Computed values

Crystal & Symmetry & System & Method & Remark & Result \\
\hline
KCuPbN2 & P-4m2 & - & DFT (PBEsol) & - & D(E) averaged from about 0.2 eV below to about 0.2 eV above EF 0.719 states/eV per atom \\
TaWCo6 & P-6m2 & +2.4% uniaxial strain along [11-20], other dimensions held & DFT (PBE) & - & D(E) averaged from about 0.2 eV below to about 0.2 eV above EF 0.980 states/eV per atom \\
TaWC & P3m1, trigonal & on the lattice of HfWC & r2SCAN meta-GGA & - & D(E) averaged from about 0.2 eV below to about 0.2 eV above EF 0.355 states/eV per atom; mean magnitude of the group velocity on the Fermi surface 6.711 10⁵ m/s \\
Co2NiGe6 & P-3m1, trigonal & at 12 GPa & DFT-LDA & - & D(E) averaged from about 0.2 eV below to about 0.2 eV above EF 0.254 states/eV per atom \\
Nb2WMo2 & R-3m, rhombohedral & -1% biaxial strain in the (0001) plane & r2SCAN meta-GGA & - & D(E) averaged from about 0.2 eV below to about 0.2 eV above EF 0.499 states/eV per atom; mean in-plane stress σ∥ (positive = tensile) -2.896 GPa \\
NbAl2 & I4/mmm, tetragonal & - & DFT-LDA & - & D(E) averaged from about 0.2 eV below to about 0.2 eV above EF 0.738 states/eV per atom; mean magnitude of the group velocity on the Fermi surface 4.382 10⁵ m/s \\
Pb3Si3C2 & P3m1, trigonal & - & DFT (PBEsol) & - & D(E) averaged from about 0.2 eV below to about 0.2 eV above EF 0.381 states/eV per atom \\
Ba2TiTaO6 & P4/mmm & +1% biaxial strain in the (001) plane & DFT (PBE) & - & D(E) averaged from about 0.2 eV below to about 0.2 eV above EF 0.226 states/eV per atom \\
CoNiGeSi & P4mm, tetragonal & -1.5% biaxial strain in the (100) plane & DFT (PBEsol) & - & D(E) averaged from about 0.2 eV below to about 0.2 eV above EF 0.516 states/eV per atom; mean magnitude of the group velocity on the Fermi surface 3.257 10⁵ m/s; energy relative to the unstrained structure 2.685 meV atom⁻¹; mean in-plane stress σ∥ (positive = tensile) -2.343 GPa \\
Cu2NF & P-4m2 & -2.4% biaxial strain in the (001) plane & r2SCAN meta-GGA & - & D(E) averaged from about 0.2 eV below to about 0.2 eV above EF 0.318 states/eV per atom; mean magnitude of the group velocity on the Fermi surface 3.548 10⁵ m/s \\
ScGa2AlO6 & P4/mmm, tetragonal & at 9 GPa & rSCAN & - & D(E) averaged from about 0.2 eV below to about 0.2 eV above EF 0.485 states/eV per atom \\
InGa2Bi3 & I-4m2 & +3% biaxial strain in the (001) plane, other dimensions held & DFT (PBE) & - & D(E) averaged from about 0.2 eV below to about 0.2 eV above EF 0.168 states/eV per atom; mean in-plane stress σ∥ (positive = tensile) 1.931 GPa \\
hcp Pd & P63/mmc & - & DFT-LDA & - & D(E) averaged from about 0.2 eV below to about 0.2 eV above EF 2.296 states/eV per atom; mean magnitude of the group velocity on the Fermi surface 2.568 10⁵ m/s \\
bcc tantalum & - & +3% biaxial strain in the (110) plane & r2SCAN meta-GGA & - & D(E) averaged from about 0.2 eV below to about 0.2 eV above EF 1.364 states/eV per atom; mean magnitude of the group velocity on the Fermi surface 5.713 10⁵ m/s; mean in-plane stress σ∥ (positive = tensile) 6.813 GPa \\
Li2AuGe & F-43m, cubic & - & r2SCAN meta-GGA & - & D(E) averaged from about 0.2 eV below to about 0.2 eV above EF 0.248 states/eV per atom; mean magnitude of the group velocity on the Fermi surface 10.06 10⁵ m/s \\
gallium arsenide & P4/mmm, tetragonal & - & SCAN & doubtful & D(E) averaged from about 0.2 eV below to about 0.2 eV above EF 0.440 states/eV per atom; mean magnitude of the group velocity on the Fermi surface 10.21 10⁵ m/s \\